* Ti$_{3}$WSi$_{8}$ in C2, Ge atom occupying a Si lattice site (Ge$_\text{Si}$) (next to 2 Si and 4 Ti), 1 of 24 replaced: DFT-PBEsol density of states within about 0.4 eV of the Fermi level 0.411 states/eV per atom
* SnWO$_{4}$ (tin(II) tungstate) in I4$_{1}$md, neutral Sn-site vacancy (V$_\text{Sn}$), 24-atom host supercell: DFT-PBEsol density of states within about 0.4 eV of the Fermi level 0.297 states/eV per atom
* Zr2Fe in I4/mcm, Mn substituting for Fe, 25% Mn: PBEsol+SOC density of states within about 0.4 eV of the Fermi level 1.152 states/eV per atom
* LaMnSi$_{2}$ in Cmcm, Ce atom occupying a La lattice site (Ce$_\text{La}$), (010)-oriented, in-plane biaxial strain of -1%, 1 of 8 sites doped: DFT-PBEsol density of states within about 0.4 eV of the Fermi level 0.686 states/eV per atom, spin polarisation near the Fermi level -19.58 %, net spin moment of the cell 14.5 μB, largest spin moment on one atom 1.779 μB